Computed values

| formula | symmetry | system | method | remark | result |
|---|---|---|---|---|---|
| methylated amorphous SiO2 (a model of SiOCH), with 2.8 Si-CH3 and 1.4 OH per nm² | - | (2,4-dimethylpentadienyl)(ethylcyclopentadienyl)ruthenium adsorbed on a full inhibitor layer of butylphosphonic acid (bound by BuPO3H2 + OH* → PC4H10O3* + H2O; 0.7 per nm²), 1.45 nm² cell | transition-state theory on optB88-vdW//r2SCAN+rVV10 | not checked against measurements; one patch of a glass that a learned potential made; the slab may have a lower form; with estimated vibrations | activation energy for molecular desorption from the Arrhenius equation at 250 °C 1.01 eV; log10 of the rate constant for non-dissociative desorption in s⁻¹ at 150 °C 6.8; log10 of the rate constant for non-dissociative desorption in s⁻¹ at 250 °C 9.1; log10 of the rate constant for non-dissociative desorption in s⁻¹ at 350 °C 10.7 |
| Ir | Fm-3m | free-standing 1.11 nm thick (111) film, 5 atomic layers, with 7.8 H atoms/nm² adsorbed in an ordered layer on the top face, 300 K, current along [10-1] | PBEsol on rescaled r2SCAN geometries | not checked against measurements | width-normalised Sharvin conductance GSh/W 21.3 G₀/nm; ballistic conductance per unit cross-sectional area 1.49 ×10¹⁵ S/m²; ballistic conductance per area normalized to the bulk value 0.731; ratio of electrical conductivity to that of the bulk for a common constant relaxation time 0.521; ballistic conductance normalized to the clean-film value in the same crystallographic direction 0.808 |
| dissociation of adsorbed Ni(CH2CHCH2) into adsorbed Ni and adsorbed CH2CHCH2 on the Si-terminated NiSi2(111) surface | - | - | optB88-vdW//rev-vdW-DF2 | the same calculation in rev-vdW-DF2 missed its lab check; the saddle is mainly another motion than the bond's breaking | reaction barrier measured from the adsorbed reactant 0.82 eV |
| wurtzite AlN with Mg on 16.7% of the cation sites and Ta on 8.33% of the cation sites | - | (0001) film at +1% biaxial strain, one quasi-random Al36Mg8Ta4N48 cell | r2SCAN meta-GGA | the same calculation in r2SCAN+rVV10 missed its lab check | kt^2 14.2 % |
| gas-phase reaction e + PH2(OH) → OH⁺ + PH2 + 2e | - | - | ωB97M-V//ωB97X-D3(BJ) | not checked against measurements | thermodynamic threshold (T = 0 K) 16.79 eV |
| gas-phase dissociation Si(iBu)Cl2⁺ → SiCl2⁺ + iBu | - | - | ωB97M-V//ωB97X-D3(BJ) | not checked against measurements | energy of dissociation at 0 K 4.64 eV |
| wurtzite AlN with Mg on 18.8% of the cation sites and compensating vacancies on 6.25% of the N sites | - | stress-free, one quasi-random Al39Mg9N45 cell | DFT (PBEsol) | the same calculation in r2SCAN+rVV10 missed its lab check | kt^2 15.5 % |
| p(2×2) asymmetric-dimer reconstruction of clean Si(100) | - | surface Si atom (bonded to 3 Si, and to Si of the adsorbate; 0.4 Å below the adsorbate-free surface's top heavy atom; one of 2 alike) beside intact adsorbed SiH2, 0.85 nm⁻² coverage | PBEsol ΔSCF on r2SCAN+rVV10 geometries | its lab check passed, but had no case like this | Si 2p3/2 core-electron binding energy (CEBE) from the adsorbate-free substrate's vacuum level on a scale anchored to one measured line 104.10 eV; Si 2p3/2 CLS relative to the substrate component -0.25 eV |